First-principles data

At the r²SCAN+rVV10 level, an unsupported (011) nanosheet comprising 8 cationic layers of orthorhombic Pca21-HfO<sub>2</sub> (polar axis along c, 1 HCl adsorbed on each surface per 37 Å² cell) (remark: not checked against measurements; it may have no barrier to the lower form; sensitive to the arrangement of H; only metastable; the k-mesh can miss a band edge) shows an ionization potential (IP) on the positive-polarization side of 5.90 eV, a VBM depth below the vacuum level of the negative polar face of 8.23 eV, an electron affinity (positive polarization face) of 3.10 eV, an electron affinity (EA) on the face with negative polarisation charge of 5.42 eV and a calculated electronic band gap (counting any surface states) of 2.80 eV.

At the one-shot HSE06 on r²SCAN+rVV10 orbitals and geometries level, an unsupported (010) nanosheet comprising 6 cationic layers of orthorhombic Pca21-Hf<sub>0.5</sub>Zr<sub>0.5</sub>O<sub>2</sub> (polar axis: c, ordering: alternate Hf/Zr planes, surface substitution: O → 2 F, count on each face: 1 per 27 Å² cell) (remark: this method missed its lab check; the k-mesh can miss a band edge) shows an ionisation energy I from bulk E<sub>v</sub> (mean of top and bottom faces) of 9.66 eV.